compound; symmetry; method; result
Au5Ni2Pd5; #12; r2SCAN meta-GGA; "ωp 4.99 eV; Fermi velocity vF (rms) 4.96 ×10⁵ m/s; product of electrical resistivity ρ and carrier mean free path λ 12.7 ×10⁻¹⁶ Ω m²; ħω_p,min 4.45 eV; maximum plasma energy ħω_p 5.45 eV; ρ × λ (best axis) 10.6 ×10⁻¹⁶ Ω m²"
GaLa4NZn; #63; r2SCAN meta-GGA; "ωp 1.38 eV; Fermi velocity vF (rms) 2.98 ×10⁵ m/s; product of electrical resistivity ρ and carrier mean free path λ 83.0 ×10⁻¹⁶ Ω m²; ħω_p,min 1.21 eV; maximum plasma energy ħω_p 1.65 eV; ρ × λ (best axis) 67.5 ×10⁻¹⁶ Ω m²"
Au7Ba2Ga2; #12; r2SCAN meta-GGA; "ωp 3.59 eV; Fermi velocity vF (rms) 6.39 ×10⁵ m/s; product of electrical resistivity ρ and carrier mean free path λ 26.1 ×10⁻¹⁶ Ω m²; ħω_p,min 2.68 eV; maximum plasma energy ħω_p 4.38 eV; ρ × λ (best axis) 18.7 ×10⁻¹⁶ Ω m²"
YAu6Ga2; C2/m; r2SCAN meta-GGA; "ωp 5.40 eV; Fermi velocity vF (rms) 7.87 ×10⁵ m/s; product of electrical resistivity ρ and carrier mean free path λ 14.2 ×10⁻¹⁶ Ω m²; ħω_p,min 4.96 eV; maximum plasma energy ħω_p 5.90 eV; ρ × λ (best axis) 12.1 ×10⁻¹⁶ Ω m²"
C5Ni3Sc4; #12; r2SCAN meta-GGA; "ωp 2.26 eV; Fermi velocity vF (rms) 2.62 ×10⁵ m/s; product of electrical resistivity ρ and carrier mean free path λ 26.8 ×10⁻¹⁶ Ω m²; ħω_p,min 1.65 eV; maximum plasma energy ħω_p 2.80 eV; ρ × λ (best axis) 19.6 ×10⁻¹⁶ Ω m²"
FeZn7; #225; r2SCAN meta-GGA; "ωp 6.68 eV; Fermi velocity vF (rms) 9.07 ×10⁵ m/s; product of electrical resistivity ρ and carrier mean free path λ 11.6 ×10⁻¹⁶ Ω m²; current spin polarisation P 56 %"
TmZnSn2; P4/nmm; r2SCAN meta-GGA; "ωp 5.44 eV; Fermi velocity vF (rms) 8.38 ×10⁵ m/s; product of electrical resistivity ρ and carrier mean free path λ 14.8 ×10⁻¹⁶ Ω m²; ħω_p,min 4.22 eV; maximum plasma energy ħω_p 5.96 eV; ρ × λ (best axis) 12.8 ×10⁻¹⁶ Ω m²"
As3Mn3NiRh2; #38; r2SCAN meta-GGA; "ωp 2.13 eV; Fermi velocity vF (rms) 2.48 ×10⁵ m/s; product of electrical resistivity ρ and carrier mean free path λ 28.7 ×10⁻¹⁶ Ω m²; ħω_p,min 1.49 eV; maximum plasma energy ħω_p 2.43 eV; ρ × λ (best axis) 21.6 ×10⁻¹⁶ Ω m²"